DFT results

crystal  symmetry  system  functional  remark  result
bare cubic TaN(100), distorted  -  C atom (bonded to H and 2 C, and to Ta of the surface) of intact adsorbed Pt(MeCp)Me3, coverage 0.65 per nm²  PBEsol ΔSCF on r2SCAN+rVV10 geometries  not checked against measurements; the thin slab distorts; the surface is metastable, as it has a lower form; partly dissociated, with a bond stretched by over 18%; the slab is probably too thin, so it may be 0.4 eV off  core-level C 1s binding-energy shift (relative to C bonded to H, 2 C and Pt in gaseous Pt(MeCp)Me3, 1.41, 1.43 and 2.33 Å from its heavy neighbours, after adding the adsorbate-free surface's work function) -2.70 eV
monoclinic ZrO$_{2}$  #14  F interstitial neighboring a Nb-for-Zr substitution, charge +1, spin 1/2, about C1 symmetry, nucleus: Zr with 7 O at 2.07 to 2.29 Å and 1 F at 2.25 Å, 2.22 Å from the atom with the most spin  r2SCAN on HSE06 geometries  a lower, rearranged state exists  quadrupolar coupling constant of ⁹¹Zr 24.3 MHz; spin-up minus spin-down electron count in the atom's Voronoi cell -0.003 electrons
freestanding (100)-oriented tetragonal Hf$_{0.5}$Zr$_{0.5}$O$_{2}$ (P42/nmc) thin film with a thickness of 8 cation layers  -  indices based on a 3.6 × 3.6 × 5.2 Å unit cell, layered Hf/Zr ordering, 1 adsorbed HF per face, 37 Å² surface cell  r2SCAN+rVV10  not checked against measurements; it may have no barrier to the lower form; only metastable  E$_{surf}$ (mean of both faces, relative to the crystal and free HF at 0 K) 0.64 J/m^2; E$_{rel}$ w.r.t. monoclinic P21/c bulk and HF(g) at 0 K 280.1 meV per cation; E$_{rel}$ with respect to the lowest minimum located for this film 2 meV per cation
OH-terminated anatase TiO$_{2}$(001) with 4.7 terminal OH groups per nm²  -  reaction O-Ti(NMe2)3* + OH → O-Ti(NMe2)2(OH)* + NMe2 (ligand's substitution by a radical; following O-H* + Ti(NMe2)4 → O-Ti(NMe2)3* + HNMe2; the grafted Ti is bonded to one O of the surface), A = 1.28 nm² per surface cell  HSE06-D3(BJ)//r2SCAN+rVV10  not checked against measurements; the starting surface has a lower form  energy of reaction between isolated reactants and isolated products -1.56 eV
one copper atom incorporated on the nickel sublattice of NiAl at 4.3 Å below the aluminum-terminated (100) face  -  -  rev-vdW-DF2  -  vertical position of Cu above the clean surface's outermost atoms -4.29 Å; distance of Cu from the ideal lattice position 0.02 Å; distance between Cu and the closest Al atom 2.52 Å; distance between Cu and the closest Ni atom 2.85 Å; Bader charge of the copper atom -1.30 e; maximum host-atom displacement 0.05 Å
CoCl$_{2}$(10-14) with a single CoCl$_{2}$ unit added  -  reaction Co(PEt3)* + PEt3(g) → Co(PEt3)2* at the added Co atom (originally bonded to 4 Cl), surface area of 1.49 nm² per cell  r2SCAN+rVV10  not checked against measurements; another spin state is close in energy  ligand-uptake reaction energy -1.33 eV
2-atom Sn cluster adsorbed on Si(111) whose top Si atoms each carry one CH$_{3}$  -  best structure from the search, no reaction with the substrate  rev-vdW-DF2  the same calculation in r2SCAN+rVV10 missed its lab check  binding energy per atom relative to isolated adatoms (positive = bound) 1.09 eV; single-atom removal energy, referenced to an isolated adatom on the surface 2.18 eV
baddeleyite-type HfO$_{2}$  -  Y-for-Hf substitution neighboring a Nb-for-Hf substitution, charge +1, spin 1/2, about C1 symmetry, nucleus: Y with 7 O at 2.16 to 2.37 Å, part of the defect, 2.37 Å from the atom with the most spin  DD-PBE0 on HSE06 geometries  the isotropic part lacks core polarization  isotropic hyperfine constant a of yttrium-89 2.77 MHz; A$_{dip}$(⁸⁹Y) (A∥ = A$_{iso}$ + 2A_dip) -0.16 MHz